Computed values

According to the study of doping limits (r²SCAN, against HSE06's band edges), BaTiN₂ (#129) has a n-type doping limit below the conduction-band bottom of -1.03 eV, a p-type doping limit above the valence-band top of 0.40 eV and a lower doping limit of -1.03 eV.